Simulation summary

According to r2SCAN on HSE06 geometries, C_N–C_N in wurtzite aluminium nitride (charge +3, spin 1/2, about Cs symmetry, nucleus: N with 5 Al at 1.87 to 2.19 Å, 4.34 Å from the atom with the most spin) (remark: in a test radical the isotropic part was over 25% off the all-electron value) has an isotropic ¹⁴N hyperfine coupling a of 4.33 MHz and an axial ¹⁴N hyperfine coupling b (A∥ = a + 2b) of 0.93 MHz.